First-principles data

[rev-vdW-DF2] reaction Rh(EtCp)(chd)* → Rh(EtCp)* + chd* on Rh(111) precovered with 7.6 O per nm², 1.57 nm² cell, chd: 1,3-cyclohexadiene (remark: the layer has a lower arrangement that the search missed; counts from the reactant's rearranged layer; the top may be too high, as its layer is in a higher form than the reactant's; the search may have missed a lower arrangement of the layer; DFT didn't follow the whole path): Rh-C distance in the transition state (breaking bond) = 2.90 Å, magnitude of the transition state's imaginary frequency (rigid slab) = 64 cm-1, net Bader charge on the adsorbate in the transition state = 1.08 e, zero-point correction to the forward barrier = 0.01 eV